reaction Ru(cod)(CO)3* → Ru(cod)(CO)2* + CO* on Ru(0001) precovered with 7.5 NH per nm², 1.59 nm² cell, cod: 1,5-cyclooctadiene
functional: harmonic transition-state theory on r²SCAN+rVV10//rev-vdW-DF2
remark: the same calculation in rev-vdW-DF2 missed its lab check on clean surfaces' barriers; the layer has a lower arrangement that the search missed; may be too fast, as any rise to the separated fragments isn't counted
log₁₀ of the reaction probability per gas-surface collision at 300 °C, without blocking by the layer: 0.0

surface reaction HCHO* → CH₂* + O* on the (110) face of molybdenum with 1.1 preadsorbed C6H5CH3 per nm², 1.75 nm² cell
functional: harmonic transition-state theory on optB88-vdW//rev-vdW-DF2
remark: the same calculation in rev-vdW-DF2 missed its lab check on clean surfaces' barriers; any barrier to entering the layer is left out
log₁₀ of the reaction probability per gas-surface collision at 300 °C, without blocking by the layer: 0.0

surface reaction CH₃CH₂I(ads) → CH₂CH₂I(ads) + H(ads) on Cp-covered Rh(111) (1.9 Cp nm⁻²), 1.57 nm² cell
functional: harmonic transition-state theory on rev-vdW-DF2
remark: this method missed its lab check on clean surfaces' barriers; any barrier to entering the layer is left out; only an estimate, as no saddle converged; further bonds break past the saddle
log₁₀ of the reaction probability per gas-surface collision at 300 °C, without blocking by the layer: -0.2